Calculated properties

Calculations on the reaction CH3* → CH2* + H* (decomposition of an adsorbed fragment; the group's H moves to a surface Si atom that is two bonds from its site) at two neighbouring top atoms (Si-CH3 and bare Si) on otherwise hydrogen-covered 4H-SiC(0001) (0.98 nm² surface cell) with transition-state theory on HSE06-D3(BJ)//r2SCAN+rVV10 (remark: r2SCAN+rVV10 missed its lab check on barriers) yield a log₁₀ of the first-order rate constant for barrier crossing at 1100 °C, in s⁻¹ of 8.2, a log₁₀ of the first-order rate constant for barrier crossing at 1350 °C, in s⁻¹ of 9.0 and a log₁₀ of the first-order rate constant for barrier crossing at 1600 °C, in s⁻¹ of 9.5.
With transition-state theory on RPBE//r2SCAN+rVV10, we obtain for the reaction HfCl3* → HfCl2* + Cl* (further dissociation; following HfCl4 → HfCl3* + Cl*; the grafted Hf is bonded to two O of the surface) on bare monoclinic ZrO2(-111) (1.33 nm² cell) (remark: not checked against measurements) a log₁₀ of the first-order rate constant for barrier crossing at 100 °C, in s⁻¹ of 1.9, a log₁₀ of the first-order rate constant for barrier crossing at 200 °C, in s⁻¹ of 4.1, a log₁₀ of the first-order rate constant for barrier crossing at 300 °C, in s⁻¹ of 5.6 and a log₁₀ of the first-order rate constant for barrier crossing at 400 °C, in s⁻¹ of 6.7.
With transition-state theory on ωB97M-V//r2SCAN+rVV10, we obtain for the reaction N-H* + Hf(NMe2)4 → N-Hf(NMe2)3* + HNMe2 (first ligand exchange) on aminated monoclinic HfO2(001), with 3.8 bridging NH2 and 3.8 bridging OH per nm² (1.06 nm² surface cell) (remark: r2SCAN+rVV10 missed its lab check on barriers) a log10 k_ads→TS (k in s⁻¹) at 100 °C of 3.2, a log10 k_ads→TS (k in s⁻¹) at 200 °C of 5.2, a log10 k_ads→TS (k in s⁻¹) at 300 °C of 6.5 and a log10 k_ads→TS (k in s⁻¹) at 400 °C of 7.4.
With transition-state theory on HSE06-D3(BJ)//r2SCAN+rVV10, we obtain for the etch step (*Si)2(*SiCl)SiCl → the surface without it + SiCl2(g) (SiCl2 leaving, with its neighbour's Cl) on Si(100)-(2×1):Cl with one Cl on each dimer atom (1.18 nm² surface cell) (remark: r2SCAN+rVV10 missed its lab check on barriers; for the first to leave a perfect terrace; the products lie above the transition state) a log10 of the barrier-crossing rate constant in s⁻¹ at 25 °C of -70.5, a log10 of the barrier-crossing rate constant in s⁻¹ at 250 °C of -33.8 and a log10 of the barrier-crossing rate constant in s⁻¹ at 600 °C of -14.3.
With transition-state theory on r2SCAN+rVV10, we obtain for the reaction Ru(dmbd)(CO)3 → Ru(dmbd)(CO)2* + CO (neutral ligand's displacement; dmbd = 2,3-dimethylbutadiene) on beta-Si₃N₄ (0001) surface, 6.0 NH₂/nm² + 6.0 NH/nm² (1.50 nm² surface cell) (remark: not checked against measurements) a log10 k_ads→TS (k in s⁻¹) at 100 °C of -8.7, a log10 k_ads→TS (k in s⁻¹) at 200 °C of -4.2, a log10 k_ads→TS (k in s⁻¹) at 300 °C of -1.2 and a log10 k_ads→TS (k in s⁻¹) at 400 °C of 0.9.
Calculations on the reaction N-H* + Hf(NMe2)4 → N-Hf(NMe2)3* + HNMe2 (first ligand exchange) on NH₂- and H-covered GaN(101̄0), each outermost Ga bearing one NH₂ and each outermost N one H (0.99 nm² surface cell) with transition-state theory on ωB97M-V//r2SCAN+rVV10 (remark: r2SCAN+rVV10 missed its lab check on barriers) yield a log10 k_ads→TS (k in s⁻¹) at 100 °C of 4.2, a log10 k_ads→TS (k in s⁻¹) at 200 °C of 5.8, a log10 k_ads→TS (k in s⁻¹) at 300 °C of 6.9 and a log10 k_ads→TS (k in s⁻¹) at 400 °C of 7.7.
With transition-state theory on rev-vdW-DF2//r2SCAN+rVV10, we obtain for the reaction SiH2Cl* → SiHCl* + H* (decomposition of an adsorbed fragment; the group's H moves to a surface Ge atom that is bonded to its site, and its Si atom bonds to a surface Ge atom that is bonded to its site) at neighbouring atoms of two dimers in one row (Ge-SiH2Cl and Ge-Cl) on otherwise clean Ge(001)-2×1 (2.56 nm² cell) (remark: r2SCAN+rVV10 missed its lab check on barriers; a state with two lone dangling bonds may have a lower, spin-polarized form) a base-10 logarithm of the rate constant (s⁻¹) at 300 °C, with the start of the path as the reference state of 6.4, a base-10 logarithm of the rate constant (s⁻¹) at 400 °C, with the start of the path as the reference state of 7.3 and a base-10 logarithm of the rate constant (s⁻¹) at 500 °C, with the start of the path as the reference state of 8.0.
With transition-state theory on r2SCAN+rVV10, we obtain for the reaction N-H* + Zr(NMe2)4 → N-Zr(NMe2)3* + HNMe2 (first ligand exchange) on NH₂-functionalized α-cristobalite SiO₂(101) with 4.9 groups/nm² (1.63 nm² surface cell) (remark: this method missed its lab check on barriers; the products lie above the transition state; the surface is metastable, as it has a lower form) a log10 k_ads→TS (k in s⁻¹) at 100 °C of 8.6, a log10 k_ads→TS (k in s⁻¹) at 200 °C of 9.5, a log10 k_ads→TS (k in s⁻¹) at 300 °C of 10.2 and a log10 k_ads→TS (k in s⁻¹) at 400 °C of 10.6.
With transition-state theory on HSE06-D3(BJ)//r2SCAN+rVV10, we obtain for the reaction O-Ta(NtBu)(NEt2)2* + H2O → O-Ta(NtBu)(NEt2)(OH)* + HNEt2 (co-reactant's ligand exchange; following O-H* + Ta(NtBu)(NEt2)3 → O-Ta(NtBu)(NEt2)2* + HNEt2; the grafted Ta is bonded to two O of the surface) on amorphous InGaZnO4 with 6.9 OH per nm² (1.16 nm² cell) (remark: r2SCAN+rVV10 missed its lab check on barriers; a higher saddle may lie on the way; one patch of a glass that a learned potential made; the reference surface relaxed to a lower form) a log10 k_ads→TS (k in s⁻¹) at 400 °C of 6.4.
With transition-state theory on rev-vdW-DF2//r2SCAN+rVV10, we obtain for the reaction PH2* → PH* + H* (decomposition of an adsorbed fragment; the group's H moves to a surface Si atom that is two bonds from its site, and its P atom bonds to a surface Si atom that is two bonds from its site) at the two atoms of one dimer (Si-PH2 and Ge-H) on otherwise adsorbate-free Si(001)-(2×1) (2.36 nm² surface cell) (remark: r2SCAN+rVV10 missed its lab check on barriers; a bare dimer is flat rather than buckled in some state; a spin crossing wasn't calculated; its electronic state is in doubt) a log₁₀ of the first-order rate constant for barrier crossing at 400 °C, in s⁻¹ of 4.2, a log₁₀ of the first-order rate constant for barrier crossing at 600 °C, in s⁻¹ of 6.2, a log₁₀ of the first-order rate constant for barrier crossing at 800 °C, in s⁻¹ of 7.4 and a log₁₀ of the first-order rate constant for barrier crossing at 1000 °C, in s⁻¹ of 8.3.
Calculations on the reaction CH3* + H* → CH4(g) (recombinative desorption) at two neighbouring top atoms (Ga-CH3 and Ga-H) on otherwise H-terminated In₀.₂₅Ga₀.₇₅N(0001) (0.75 ML H coverage, 1.11 nm² surface cell) with transition-state theory on HSE06-D3(BJ)//r2SCAN+rVV10 (remark: r2SCAN+rVV10 missed its lab check on barriers; one random arrangement of the alloy) yield a log₁₀ of the first-order rate constant for barrier crossing at 700 °C, in s⁻¹ of 0.2, a log₁₀ of the first-order rate constant for barrier crossing at 900 °C, in s⁻¹ of 2.5 and a log₁₀ of the first-order rate constant for barrier crossing at 1100 °C, in s⁻¹ of 4.1.
Calculations on the reaction Cl* + H* → HCl(g) (recombinative desorption) at neighbouring atoms of two dimers in one row (Si-Cl and Si-H) on Si(001) 2×1 surface, H-terminated away from the reaction site, with one P atom in the nearest top-layer site of the same kind not bonded to the reaction site (H-free P, 2.36 nm² cell) with transition-state theory on rev-vdW-DF2//r2SCAN+rVV10 (remark: r2SCAN+rVV10 missed its lab check on barriers; a lower path may exist; the products lie above the transition state) yield a log₁₀ of the first-order rate constant for barrier crossing at 400 °C, in s⁻¹ of -6.2, a log₁₀ of the first-order rate constant for barrier crossing at 600 °C, in s⁻¹ of -1.6, a log₁₀ of the first-order rate constant for barrier crossing at 800 °C, in s⁻¹ of 1.3 and a log₁₀ of the first-order rate constant for barrier crossing at 1000 °C, in s⁻¹ of 3.3.
Calculations on the reaction AsH3(g) → AsH2* + H* (dissociative adsorption) at the two atoms of one dimer (bare Ge and bare Ge) on clean Si₀.₇₅Ge₀.₂₅(001)-(2×1) surface, pseudomorphically strained to Si (−1.0% strain) (2.36 nm² surface cell) with transition-state theory on RPBE//r2SCAN+rVV10 (remark: r2SCAN+rVV10 missed its lab check on barriers; one random arrangement of the alloy; the adsorbed state is at another site) yield a log10 k_ads→TS (k in s⁻¹) at 400 °C of 6.7, a log10 k_ads→TS (k in s⁻¹) at 600 °C of 8.0 and a log10 k_ads→TS (k in s⁻¹) at 800 °C of 8.9.
With transition-state theory on rev-vdW-DF2//r2SCAN+rVV10, we obtain for the etch step *CoCl2 + *Cl → CoCl3(g) (the Co is an adatom, and takes Cl from the terrace) on (0001) surface of cobalt carrying 7.1 Cl per nm² on the terrace (0.84 nm² surface cell) (remark: not checked against measurements; the products lie above the transition state) a log k (k in s⁻¹) for barrier crossing from the initial state at 25 °C of 9.3, a log k (k in s⁻¹) for barrier crossing from the initial state at 250 °C of 10.7 and a log k (k in s⁻¹) for barrier crossing from the initial state at 600 °C of 11.4.
Calculations on the reaction S (adatom) + Si (top layer) → S (top layer) + Si (adatom) (an adatom's exchange into the top layer) on bare Si(001)-(2×1) surface, biaxial strain −1.5% (2.29 nm² surface cell) with transition-state theory on rev-vdW-DF2//r2SCAN+rVV10 (remark: not checked against measurements; a bare dimer is flat rather than buckled in some state) yield a log₁₀ of the first-order rate constant for barrier crossing at 400 °C, in s⁻¹ of 3.2, a log₁₀ of the first-order rate constant for barrier crossing at 600 °C, in s⁻¹ of 5.4, a log₁₀ of the first-order rate constant for barrier crossing at 800 °C, in s⁻¹ of 6.9 and a log₁₀ of the first-order rate constant for barrier crossing at 1000 °C, in s⁻¹ of 7.9.
Calculations on the reaction CH3* + H* → CH4(g) (recombinative desorption) at two bonded surface atoms (Ga-CH3 and N-H) on otherwise clean GaN(10-10), with one Al atom in the nearest like top site that isn't bonded to the site (1.32 nm² cell) with transition-state theory on r2SCAN+rVV10 (remark: this method missed its lab check on barriers) yield a log₁₀ of the first-order rate constant for barrier crossing at 700 °C, in s⁻¹ of 1.4, a log₁₀ of the first-order rate constant for barrier crossing at 900 °C, in s⁻¹ of 3.4 and a log₁₀ of the first-order rate constant for barrier crossing at 1100 °C, in s⁻¹ of 4.9.